First-principles data

DFT-PBE predicts that the (10$\bar{1}$0) facet of C2 Si1 Ta1 in P6$_3$mc (13.9-Å-thick slab) has a surface energy σ of 1.5 J/m².
DFT-PBE predicts that the (100) facet of Co1 Cu1 Mo1 Ni1 in I$\bar{4}$m2 (5.4-Å-thick slab) has a surface energy σ of 2.5 J/m².
WC predicts that the (111) facet of Nb3 Sn1 in Pm$\bar{3}$m (7.2-Å-thick slab) (remark: doubtful: it includes the strain energy of another functional's geometry) has a surface energy σ of 1.8 J/m².
DFT-PBEsol gives the (001) surface of RuAs in Pnma (12.7 Å film) a surface energy σ of 1.7 J/m².
DFT (LDA) predicts that the (11$\bar{2}$0) facet of C1 Ge2 Si3 in P3m1 (9.1-Å-thick slab) (remark: doubtful: it includes the strain energy of another functional's geometry) has a surface energy σ of 0.8 J/m².
MEAM (force field) gives the (110) surface of fcc Ir in Fm-3m (4.1 Å film) a surface energy σ of 3.1 J/m².
DFT-r2SCAN predicts that the (001) facet of H1 Li4 N1 in I4$_1$/a (12.3-Å-thick slab) has a surface energy σ of 0.9 J/m².
revPBE predicts that the (11$\bar{2}$0) facet of Al1 Ga1 In2 Sb4 in R3m (11.4-Å-thick slab) (remark: doubtful: it includes the strain energy of another functional's geometry) has a surface energy σ of 0.3 J/m².
PET-OMat-S (machine-learned potential) predicts that the (001) facet of Co1 S1 Sb1 in P2$_1$3 (11.7-Å-thick slab) has a surface energy σ of 0.8 J/m².
PBEsol+D3 gives the (311) facet of B6 Sr1 in Pm$\bar{3}$m (3.8-Å-thick slab) (remark: doubtful: it includes the strain energy of another functional's geometry) a surface energy σ of 2.4 J/m².
DFT-PBEsol gives the (001) facet of As4 Fe1 in C2/c (8.9-Å-thick slab) (remark: doubtful) a surface energy σ of 0.8 J/m².
rSCAN gives the (110) facet of ordered Ga$_{0.5}$Al$_{0.5}$N in P4/mmm (10.4-Å-thick slab) (remark: doubtful: it includes the strain energy of another functional's geometry) a surface energy σ of 1.3 J/m².
PET-OMAD-S (machine-learned potential) predicts that the (010) facet of Hf1 O4 Si1 in Cmmm (6.5-Å-thick slab) has a surface energy σ of 1.1 J/m².
DFT-PBEsol gives the (101) facet of Cu1 O1 in P4$_2$/mmc (10.1-Å-thick slab) a surface energy σ of 0.8 J/m².
WC gives the (11$\bar{2}$0) facet of B2 N1 P1 in R3m (8.7-Å-thick slab) (remark: doubtful: it includes the strain energy of another functional's geometry) a surface energy σ of 0.6 J/m².
DFT-PBEsol predicts that the (100) facet of B2 C1 Lu1 Ni2 in I4/mmm (5.1-Å-thick slab) has a surface energy σ of 2.6 J/m².
DFT-PBEsol predicts that the (100) facet of C1 Hf4 P4 in I4/mmm (4.5-Å-thick slab) has a surface energy σ of 0.9 J/m².
PET-OMat-S (machine-learned potential) predicts that the (010) surface of WMo in Cmmm (4.5 Å film) has a surface energy σ of 2.8 J/m².
RPBE gives the (100) facet of Co1 Ni1 Ru1 in P2$_1$/m (8.7-Å-thick slab) (remark: doubtful: it includes the strain energy of another functional's geometry) a surface energy σ of 2.5 J/m².
DFT-PBE gives the (010) facet of Cu1 Pt1 Sn2 in Pnnm (14.3-Å-thick slab) a surface energy σ of 0.8 J/m².
PET-MAD-S 1.6 (machine-learned potential) gives the (10$\bar{1}$0) facet of Hf1 N3 Ti2 in P$\bar{3}$m1 (7.9-Å-thick slab) a surface energy σ of 2.8 J/m².
PET-OMat-S (machine-learned potential) predicts that the (11$\bar{2}$0) facet of Al1 Ga1 P1 Sb1 in P3m1 (8.2-Å-thick slab) has a surface energy σ of 0.4 J/m².
DFT (LDA) gives the (001) surface of IrO2 in P42/mnm (7.9 Å film) a surface energy σ of 3.4 J/m².
PET-OMAD-S (machine-learned potential) predicts that the (11$\bar{2}$0) facet of Al3 Cu1 Pt1 in P3m1 (4.2-Å-thick slab) has a surface energy σ of 1.3 J/m².
MS2 gives the (11$\bar{2}$0) facet of Al2 Ga1 N1 P2 in P3m1 (7.3-Å-thick slab) (remark: doubtful: it includes the strain energy of another functional's geometry) a surface energy σ of 0.6 J/m².
RPBE predicts that the (11$\bar{2}$0) facet of Cl1 F1 Li2 in P3m1 (7.1-Å-thick slab) (remark: doubtful: it includes the strain energy of another functional's geometry) has a surface energy σ of 0.0 J/m².
DFT (LDA) gives the (11$\bar{2}$0) facet of C1 Si1 Sn2 in R3m (7.7-Å-thick slab) a surface energy σ of 0.8 J/m².
TPSS gives the (0001) facet of ilmenite-type ZnTiO$_3$ in R$\bar{3}$ (4.7-Å-thick slab) (remark: doubtful: it includes the strain energy of another functional's geometry) a surface energy σ of 0.6 J/m².
DFT-PBE gives the (001) facet of MnP-type CrP (11.9-Å-thick slab) (remark: doubtful) a surface energy σ of 2.3 J/m².
DFT-PBEsol predicts that the (0001) facet of In3 Sr1 in P6$_3$/mmc (10.0-Å-thick slab) has a surface energy σ of 0.6 J/m².
DFT-PBE gives the (010) facet of γ-AlH$_3$ (11.1-Å-thick slab) a surface energy σ of 0.5 J/m².
PET-OMat-S (machine-learned potential) predicts that the (100) facet of K2NiF4-type Cs$_2$CdCl$_4$ (8.1-Å-thick slab) has a surface energy σ of 0.1 J/m².